Task: estimate the HSE06 on r2SCAN geometries result for a Zn atom (bonded to 5 O at 1.99 to 2.19 Å) in melt-quenched amorphous InGaZnO4 (quench rate 3 K/ps) (quenched structure 8, no defects) (remark: such values missed their lab check; a learned potential made the glass).
Answer: ⁶⁷Zn C_Q -16.8 MHz